Simulation summary

Formula; Case; Method; Remark; Formation energy (charge -1) [eV]
F interstitial defect in amorphous InGaZnO4, cooling rate = 270 K/ps; site of a twofold-coordinated fluoride anion at charge -1, F–In distances of 2.12 and 2.21 Å, Fermi energy at the conduction band edge, with respect to ½F2; r2SCAN meta-GGA; "a learned potential made the glass; not checked against measurements; one site in one model"; -3.42